Formula  Space group  lab value  Method  Result
La7Se10  P-1  -  r²SCAN  bulk modulus B_0 42 GPa
(0001)-oriented trigonal IrTe surface  No. 164  -  r2SCAN+D4  WF 4.1 eV
3R graphite (C)  -  C (graphite, P63/mmc): mean surface energy 0.11 J/m² (powder)  r2SCAN+D4  elongation of the equilibrium crystal shape 1; flatness of the equilibrium crystal shape 26.41; percentage of total facet area from the dominant form in the equilibrium morphology 93 %; weighted surface energy γ̄ (Wulff shape) 0.51 J/m2; sphericity of the Wulff shape 0.26
tetragonal AgBe₄Cu₃  No. 123  -  r²SCAN  E_f 0.0 eV atom⁻¹
tetragonal Ag₂BaGeS₄  No. 121  band gap 2.02 eV (tetragonal)  an optimally tuned hybrid with spin-orbit coupling  calculated E_gap 2.1 eV
orthorhombic AuBa₂O₃  No. 63  -  r2SCAN+rVV10  E_f -2.2 eV atom⁻¹
(110)-oriented tetragonal N₂ScZr surface  No. 129  -  r²SCAN  surface energy per unit area 1.5 J/m2
(110)-oriented orthorhombic In₂N₄SiZn surface  No. 31  -  the study of adsorption in HSE06+D4 (starting from r2SCAN's structures)  ΔE_ads of O (HSE06-D4) 2.04 eV; ΔE_ads of S (HSE06-D4) -1.02 eV; oxygen adsorption energy minus sulfur adsorption energy using HSE06 with the D4 dispersion correction 3.06 eV